DFT results

When Gd-doped polar orthorhombic ZrO2 (Pca2₁) with Gd on 6.25% of cation sites and charge-compensating vacancies on 1.56% of O sites ((111) epitaxial film, +2% biaxial strain, alloy modeled by one Zr30Gd2O63 SQS) is calculated with r²SCAN+rVV10, the ECN(Gd) is 6.9, the mean interatomic distance from Gd to its bonded neighbors is 2.337 Å, the ECN(Zr) is 6.5, the mean interatomic distance from Zr to its bonded neighbors is 2.151 Å, the ECN(O) is 3.3 and the mean interatomic distance from O to its bonded neighbors is 2.158 Å.